Computed values

r2SCAN run on LaCuAl3 [I4mm] finished: E_form = -0.51 eV atom⁻¹
r2SCAN run on ordered Mg0.5Cd0.5Pt [P4/mmm] finished: E_form = -0.66 eV atom⁻¹
r²SCAN+rVV10 run on CaAl2As2 [R-3m] finished: E_form = -0.82 eV atom⁻¹
r2SCAN run on Pd3TlH [Pm-3m] finished: E_form = -0.28 eV atom⁻¹
PBEsol run on LuRh7 [Fm-3m] finished: E_form = -0.27 eV atom⁻¹
r2SCAN run on BaCu2S2 [P-3m1] finished: E_form = -1.04 eV atom⁻¹
r²SCAN+rVV10 run on CsSiI3 [R3m] finished: E_form = -0.81 eV atom⁻¹
r2SCAN run on Bi3S4 [P21/m] finished: E_form = -0.29 eV atom⁻¹
HSE06 run on Ba2TiO3(TeO3) [R3m] finished: E_form = -2.47 eV atom⁻¹
r2SCAN run on cubic SrIrO3 finished: E_form = -1.70 eV atom⁻¹
r²SCAN+rVV10 run on NiRhBi6 [Pmc21] finished: E_form = -0.07 eV atom⁻¹
r2SCAN run on SrMg2Bi2 [P-3m1] finished: E_form = -0.76 eV atom⁻¹
r2SCAN run on CrNiB2 [Amm2] finished: E_form = -0.29 eV atom⁻¹
r²SCAN+rVV10 run on ordered KBr0.75Cl0.25 [Pm-3m] finished: E_form = -2.05 eV atom⁻¹
r2SCAN run on KNi3TlS2 [R-3m] finished: E_form = -0.50 eV atom⁻¹
r²SCAN+rVV10 run on K3Au3P2 [R-3m] finished: E_form = -0.54 eV atom⁻¹
r2SCAN run on Li2HPO4 [Pmn21] finished: E_form = -2.24 eV atom⁻¹
r²SCAN+rVV10 run on Ac2Al2I [R-3m] finished: E_form = -0.88 eV atom⁻¹
r²SCAN+rVV10 run on Pt2SbTe [R-3m] finished: E_form = -0.32 eV atom⁻¹
r²SCAN+rVV10 run on TlLuTe2 [R-3m] finished: E_form = -1.15 eV atom⁻¹
r2SCAN run on Mg2Ir5CuB2 [P4/mbm] finished: E_form = -0.42 eV atom⁻¹
r²SCAN+rVV10 run on K2Na2CdP2 [R-3m] finished: E_form = -0.40 eV atom⁻¹
r2SCAN run on SrCa2Tl3 [P4/mmm] finished: E_form = -0.52 eV atom⁻¹
r2SCAN run on Hf2Ni2AlSb [P-4m2] finished: E_form = -0.65 eV atom⁻¹